Task: estimate the r2SCAN with half a core hole result for a hydroxyl's O at interstitial H (charge +1) in amorphous oxide of In and Ga in the atomic ratio 3:1 (remark: such values missed their lab check; a learned potential made the glass; some sites aren't minima in HSE06; some sites include a lasting rearrangement of the glass).
Answer: centroid of the O K-edge absorption (over 528 to 548 eV, with 1 eV broadening, calibrated to ZnO's measured peak, mean over the 17 sites where it's bonded to 3 In) 539.79 eV, centroid of the O K-edge absorption (over 528 to 548 eV, with 1 eV broadening, calibrated to ZnO's measured peak, mean over the 3 sites where it's bonded to 1 In and 1 Ga) 539.95 eV, shift of the onset of the O K-edge absorption (relative to the same atom without the defect, mean over 33 sites) 2.05 eV, shift of the onset of the O K-edge absorption (relative to the same atom without the defect, lowest of 33 sites) 1.15 eV, shift of the onset of the O K-edge absorption (relative to the same atom without the defect, highest of 33 sites) 2.48 eV and scatter (1σ) of the shift of the onset of the O K-edge absorption (over 33 sites) 0.33 eV